DFT results

Cd₃InGaO₆ (space group No. 160), N_{O} defect (site 5 of 6), 16.7% N-doped | HSE06 | theoretical E_gap (HOMO-LUMO): 0.000 eV | total magnetization of the cell: 1 Bohr magnetons | highest spin magnetic moment among all atomic sites: 0.917 Bohr magnetons
In5AlN5As (space group P3m1), neutral In vacancy (site 4 of 5), 36-atom cell | LDA (remark: doubtful: the moment doesn't fit the electron count, so bands are partly filled on this k-mesh) | theoretical E_gap (HOMO-LUMO): 0.000 eV
β-triuranium octoxide, Er_{U} defect (site 1 of 3), 1 in every 12 substituted | PBEsol0 | theoretical E_gap (HOMO-LUMO): 2.454 eV | total magnetization of the cell: 8 Bohr magnetons | highest spin magnetic moment among all atomic sites: 2.971 Bohr magnetons
ordered Hg₀.₇₅Zn₀.₂₅Te (space group No. 160) | HSEsol | theoretical E_gap (HOMO-LUMO): 0.181 eV
SrIr₂P₂ (space group No. 145), Fe_{Ir} defect (site 1 of 2), 1 in every 18 substituted | PBEsol | theoretical E_gap (HOMO-LUMO): 0.000 eV
kesterite Cu2ZnGeS4 (space group I-4), Ti substituting for Zn, 1 in 4 | HSE06 | theoretical E_gap (HOMO-LUMO): 0.896 eV | total magnetization of the cell: 2 Bohr magnetons | highest spin magnetic moment among all atomic sites: 1.404 Bohr magnetons
rhombohedral Sb2Te3 (space group R-3m), Nb substituting for Sb, 1 in 14 | r2SCAN+rVV10 | theoretical E_gap (HOMO-LUMO): 0.000 eV
ordered In₀.₂₅Ga₀.₇₅As₀.₇₅Sb₀.₂₅ (space group No. 156), Ge_{As} defect (next to 3 Ga and 1 In), 1 in every 12 substituted | r2SCAN | theoretical E_gap (HOMO-LUMO): 0.000 eV
ordered Cd₀.₆₂₅Zn₀.₃₇₅Se₀.₂₅Te₀.₇₅ (space group No. 160), V_{Cd}× defect (site 4 of 5), 48-atom supercell | PBEsol (remark: doubtful: the moment doesn't fit the electron count, so bands are partly filled on this k-mesh) | theoretical E_gap (HOMO-LUMO): 0.000 eV
Ag₃PS₄ (silver thiophosphate) (space group No. 31), Co_{P} defect, 1 in every 4 substituted | DD-RSH-CAM | theoretical E_gap (HOMO-LUMO): 1.270 eV
In₃Al₃As₄Sb₂ (space group No. 21), V_{Sb}× defect, 24-atom supercell | PBEsol+D3(BJ) | theoretical E_gap (HOMO-LUMO): 0.000 eV
trirutile-type MgBi₂O₆, Co_{Mg} defect, 1 in every 4 substituted | r2SCAN-L | theoretical E_gap (HOMO-LUMO): 0.000 eV
ordered Ge₀.₀₆₂₅Si₀.₉₃₇₅ (space group No. 25), V_{Si}× defect (site 10 of 11), 32-atom supercell | r2SCAN | theoretical E_gap (HOMO-LUMO): 0.000 eV
Cs2NaTlF6 (space group Fm-3m), Au substituting for Tl, 1 in 4 | HSE06 | theoretical E_gap (HOMO-LUMO): 3.079 eV | total magnetization of the cell: 2 Bohr magnetons | highest spin magnetic moment among all atomic sites: 1.128 Bohr magnetons
ordered Ga₀.₁₂₅Al₀.₈₇₅As₀.₅Sb₀.₅ (space group No. 160), Ga_{Sb}× defect (site 1 of 4), 48-atom supercell | SOGGA | theoretical E_gap (HOMO-LUMO): 0.000 eV
Al3B3As4Sb2 (space group P3m1) | TPSS | theoretical E_gap (HOMO-LUMO): 0.000 eV